{"formula": "Dy3InS6", "sg": "Pnnm", "case": "(010) surface, ending in Dy over S and S, from the bulk band edges", "xc": "DFT-r2SCAN", "remark": "4f levels left out", "electron affinity [eV]": 3.80}
{"formula": "CaBaGeS4(001) surface", "sg": "P21/m", "case": "Ba-terminated, with S beneath, from the bulk band edges", "xc": "DFT-HSE06", "electron affinity [eV]": 0.48}
{"formula": "MgB2S4O16(20-1) surface", "sg": "C2/c", "case": "terminated by 2 O, with O beneath, from the bulk band edges", "xc": "DFT-r2SCAN", "electron affinity [eV]": 2.82}
{"formula": "Tm2(C2O4)3·6H2O(112) surface", "sg": "P-1", "case": "terminated by 2 O, with H beneath, from the bulk band edges", "xc": "DFT-HSE06", "remark": "4f levels left out", "electron affinity [eV]": 2.69}
{"formula": "Ce2NCl3(010) surface", "sg": "Ibam", "case": "Cl-terminated, with Ce beneath, from the bulk band edges", "xc": "r²SCAN+U", "electron affinity [eV]": 3.16}
{"formula": "MoAl2O6(110) surface", "sg": "P42/mnm", "case": "terminated by O (out of 3 O), with 2 O (out of 3 O) and Al4Mo2O6 beneath, from the bulk band edges", "xc": "DFT-HSE06", "electron affinity [eV]": 6.26}
{"formula": "In2BaO4(001) surface", "sg": "P21/c", "case": "O-terminated, with BaIn2O2 beneath, from the bulk band edges", "xc": "DFT-HSE06", "electron affinity [eV]": 3.48}
{"formula": "Mo3Zn2O8(11-20) surface", "sg": "P63mc", "case": "O-terminated, with a half-occupied layer of O and Mo beneath, from the bulk band edges", "measured": "Mo3Zn2O8 (P63mc): electron affinity 4.4 eV (film)", "xc": "r²SCAN+U", "electron affinity [eV]": 3.60}